Hf2Mo in C2/m / DFT (PBEsol) / calculated band gap 0.00 eV
Hf4AlC2As in P-6m2, using the Hf4SnC2As cell parameters / r2SCAN meta-GGA / calculated band gap 0.00 eV